First-principles data

crystal	space group	functional	remark	bulk modulus K [GPa]	experiment
monoclinic YInGa2O6	Cm, no. 8	SevenNet-l3i5 (machine-learned potential)	-	109	-
trigonal ZrSiC2	P3m1, no. 156	MACE-MPA-0 (machine-learned potential)	-	145	-
hexagonal ZrZnP	P-62m, no. 189	SevenNet-l3i5 (machine-learned potential)	-	126	-
MgY	P-6m2	PET-OMat-S (machine-learned potential)	-	36	MgY (Pm-3m): bulk modulus = 42 GPa (Voigt average from measured stiffnesses)
cubic LiZnP	F-43m, no. 216	revPBE	-	61	-
wurtzite GaP	-	LDA	-	90	GaP (F-43m): bulk modulus = 89.3 GPa
cubic Li3Bi	Fm-3m	PBEsol	-	30	-
cubic PbSi	F-43m, no. 216	PBE	-	41	-
GeSnSSe	P4/mmm	PET-MAD-S 1.6 (machine-learned potential)	-	54	-
Fe3GaC	Pm-3m	PBE	-	220	-
orthorhombic PtNi4Si10	Immm, no. 71	PET-OMat-S (machine-learned potential)	-	150	-
monoclinic Li6NbAsO8	P2, no. 3	SevenNet-l3i5 (machine-learned potential)	-	87	-
cubic BaNbO3	-	PET-OMat-S (machine-learned potential)	-	160	-
orthorhombic Hf3WO8	Amm2, no. 38	PET-OMat-S (machine-learned potential)	-	180	-
SiGe	P63/mmc	LDA	-	85	-
trigonal ScInCS	P3m1, no. 156	PBE+D3(BJ)	-	62	-
trigonal PbSn2C3	P3m1, no. 156	PET-OMat-S (machine-learned potential)	-	106	-
orthorhombic Li2S3	Cmc21, no. 36	PET-MAD-S 1.6 (machine-learned potential)	-	26	-
tetragonal WCrO4	P-421m, no. 113	PET-OMat-S (machine-learned potential)	doubtful: it relaxed to a cell whose proportions differ from the given one's by over 8%	206	-
orthorhombic HfZr2O6	Immm, no. 71	PBE	-	240	-
rhombohedral AlGa3SbP3	R3m, no. 160	PBEsol	-	74	-
trigonal PdPtSe2	P-3m1, no. 164	PBE	-	114	-
monoclinic LiPSe2	C2/m, no. 12	WC	-	27	-
Al4Se3S	P3m1	r2SCAN+D3(BJ)	-	32	-